Simulation summary

Nb11Ru (Immm, #71) / PBEsol / K_0 195 GPa
Ti2MoGeSi5 (C2, #5) / PBEsol / K_0 170 GPa
half-Heusler ScPtSb / PBEsol / K_0 126 GPa
BaTaNbO6 (Cm, #8) / PBEsol / K_0 91 GPa
YTlGeCl6 (P312) / LDA / K_0 24 GPa
Ag2GeSiS4 (Fmm2, #42) / PBEsol / K_0 55 GPa
Mg3HgS4 (Cmmm, #65) / SevenNet-l3i5 (machine-learned potential) (remark: doubtful: the cell is unstable against strain in DFT) / K_0 74 GPa
TiTa2C2 (Immm, #71) / PBEsol / K_0 232 GPa
CdAt2 (P42/nmc, #137) / rVV10 / K_0 17 GPa
cobalt phosphosulfide (Pmn21, #31) / PBEsol / K_0 175 GPa
AlInGa4P4Sb2 (P1, #1) / PBEsol (remark: doubtful: it relaxed to a cell whose proportions differ from the given one's by over 8%) / K_0 69 GPa
Nb6V4CrFe (C2/m) / PBEsol / K_0 199 GPa
WSi2C3 (P3m1, #156) / PBEsol / K_0 232 GPa
BaLaAl2Ge2 (P-3m1, #164) / PBEsol / K_0 61 GPa
Ti4Cu3Hg (I4/mmm, #139) / PBEsol / K_0 136 GPa
Hf2RhZn (P4/mmm, #123) / PET-OMAD-S (machine-learned potential) / K_0 137 GPa
LaAuSTe (R-3m, #166) / rVV10 / K_0 46 GPa
TaWMo3 (I4mm, #107) / PBEsol / K_0 276 GPa
AgCu2Pt (I-4m2, #119) / PET-OMat-S (machine-learned potential) / K_0 148 GPa
MgTiNiCu (F-43m, #216) / MACE-MPA-0 (machine-learned potential) / K_0 106 GPa
MgLaY (Cmcm, #63) / PBEsol / K_0 37 GPa
SrZn2AgGa (I4mm, #107) / PBEsol / K_0 62 GPa
LiTaOsSi (F-43m, #216) / PET-OMat-S (machine-learned potential) / K_0 201 GPa
Zr5Hg (P4/mmm, #123) / MACE-MPA-0 (machine-learned potential) / K_0 92 GPa
IrCd2 (Fm-3m, #225) / PET-OMAD-S (machine-learned potential) / K_0 113 GPa
Ti6In2O (P-3m1, #164) / MACE-MPA-0 (machine-learned potential) (remark: doubtful: the cell is unstable against strain in DFT) / K_0 124 GPa
InAlBP3 (Cm) / PBEsol / K_0 94 GPa
potassium tin tribromide (R3c, #161) / HSE06 / K_0 4 GPa
Rb2MgSiTe4 (I-42m, #121) / PBEsol / K_0 18 GPa
BaMgB2O5 (C2, #5) / PBEsol / K_0 57 GPa
In2Al2PSb3 (P-4m2, #115) / r2SCAN / K_0 55 GPa
Pt3Cu5 (R-3m, #166) / EAM (force field) / K_0 170 GPa